First-principles data

Calculations on CCN(a) → CN(a) + C(a), NiSi(111), Ni/Si termination with harmonic transition-state theory on optB88-vdW//rev-vdW-DF2 (remark: the same calculation in rev-vdW-DF2 missed its lab check on barriers; the surface itself rearranges) yield a log10 k$_{b}$ (s⁻¹ per site, unit coverages) at 300 °C of 1.7.
Calculations on H$_{2}$O* + O* → 2 OH* on the Ir(100) surface with harmonic transition-state theory on RPBE//rev-vdW-DF2 (remark: a lower minimum than the products' lies just after the saddle) yield a log10 k$_{b}$ (s⁻¹ per site, unit coverages) at 300 °C of 11.2.